Calculated properties

r2SCAN+rVV10 run on PMe3 adsorbed on hydroxylated α-Al2O3(0001), with 15.3 bridging OH per nm², coverage 0.73 per nm², intact finished: minimum non-bonding separation of adsorbate P from surface H = 2.43 Å